Zr4Co3Ni (space group Im-3m) by r2SCAN → D_calc 7.57 g/cm^3, E_hull (compound itself excluded from the hull) 45 meV atom⁻¹, cohesive energy per atom 5.51 eV atom⁻¹, DOS(EF) 0.63 per eV per atom
NaYP2O7 (space group P2_1) by a fit to the RPA's screening (on r²SCAN's bands) → screening parameter 1.37 Å⁻¹
HfNb2Re (space group Fm-3m) by r2SCAN → calculated band gap 0.00 eV
Bi3SbTe6 (space group P2_1/m), O interstitial by the study of a defect (r²SCAN+rVV10, against HSE06's band edges) → defect formation energy at mid-gap under the most favorable growth conditions 0.94 eV, energy to form the interstitial from its elemental reservoir at a mid-gap Fermi level -1.26 eV
Ga3O3(AsO4) (space group R3m) by r²SCAN+rVV10 → bulk modulus B 164 GPa
scheelite-type PbWO4 by r2SCAN → D_calc 8.35 g/cm^3, E_hull (compound itself excluded from the hull) -66 meV atom⁻¹, cohesive energy per atom 5.75 eV atom⁻¹; vs measured: density = 8.52 g/cm³
FeB2O4 (space group C2/c) by HSE06 → mean atomic volume 8.0 Å^3/atom
KHg (space group P-1), (0 0 1) surface by r2SCAN → work function Φ 1.97 eV